- amorphous InGaZnO₄, Ga atom (bonded to 4 O; to 5 O without the defect; 2.92 Å from the defect) at an O vacancy holding one H (charge -1; as H on metal; the missing O was bonded to 1 Ga and 3 Zn; nearest metals Zn at 1.8 Å, Zn at 1.9 Å, Zn at 2.0 Å, Ga at 3.0 Å and In at 3.3 Å): LAK on r²SCAN geometries (remark: such values missed their lab check; a learned potential made the glass; it may ionize in a larger cell; metals trap two of the electrons, and in HSE06 such forms are almost never as stable as charge +1) C_Q (e²qQ/h) of ⁷¹Ga -24.5 MHz